DFT results

## hydrogen at the coincidence-lattice interface between Ru(0001) and the O-terminated (0001) face of α-quartz SiO2, lowest-energy site, one solute atom per 0.82 nm², 13:4 surface unit cell match, twist angle 13.9°, SiO2 strain -0.9% and -0.9%
r2SCAN results
remark: an idealized interface, with no sites tried inside the SiO2
nearest O neighbor distance of the H solute: 1.04 Å
net Bader charge of the H solute: 0.66 e
hydrogen solute atomic volume from Voronoi analysis: 10.7 Å^3